First-principles data

Q: What does HSE06 ΔSCF on r²SCAN+rVV10 geometries give for a surface Zr atom (bonded to 4 O, and to Cl of the adsorbate; 0.9 Å below the adsorbate-free surface's top heavy atom) beside reacted SiMe3Cl (split into C3H9Si (on O) and Cl (on Zr)) on pristine monoclinic ZrO₂(001) (coverage 0.93 × 10¹⁴ cm⁻²) (remark: its lab check passed, but had no case like this; the surface is metastable, as it has a lower form; other products may be lower; less sure for a transition metal in a compound)?
A: The Zr 3d5/2 core-level shift with respect to the substrate line is -0.05 eV.